DFT results

hexagonal CaCuSb [P6$_3$/mmc], neutral $\mathrm{Va_{Cu}}$ center, vs. pure elements, 24 atoms/cell / hybrid DFT (HSE06) (remark: doubtful: it includes the strain energy of another functional's geometry) / defect formation energy 0.52 eV
monoclinic Mn$_6$MoSi$_3$W$_2$ [C2/m] / DFT (r2SCAN) / volume 11.9 Å³ per atom